Simulation summary

[RPBE//r2SCAN+rVV10] clean wurtzite ZnO(101̄0) surface, reaction Zn* + CF3COOH(g) → Zn(CF3COO)* + H* (on O) at a top Zn atom (originally bonded to 3 O), 1.34 nm² cell (remark: not checked against measurements): reaction energy for uptake of the ligand = -1.63 eV
[r2SCAN+rVV10] clean β-Ga₂O₃(010) surface, reaction Ga(hfac)* + Hhfac(g) → Ga(hfac)2* + H* (on O) at a top Ga atom (originally bonded to 3 O), 1.37 nm² cell (remark: not checked against measurements; a state may be metastable; crowded by its periodic images; the surface is metastable, as it has a lower form): reaction energy for uptake of the ligand = -2.61 eV